First-principles data

## Al7BN8 [Cm], iridium-on-aluminum substitution, atomically ordered alloy, substitution at the 4b Wyckoff site, 4 neighbouring N atoms, average site–N distance 1.90 Å
DD-RSH-CAM results
d_NN(Ir–N) at q = +4: 1.76 Å
displacement of Ir from the lattice site in charge state +4: 0.13 Å
d_NN(Ir–N) at q = +3: 1.79 Å
displacement of Ir from the lattice site in charge state +3: 0.21 Å
d_NN(Ir–N) at q = +2: 1.82 Å
displacement of Ir from the lattice site in charge state +2: 0.26 Å